Formula & Symmetry & Case & Method & Distance between the Si-Si neighbours that the load stretches most (at 17.5% shear strain) [Å] \\
\hline
cobalt disilicide (CoSi$_{2}$) & Fm-3m & fluorite structure, (110)[1-10] shear, other stress components relaxed & r2SCAN & 2.941 \\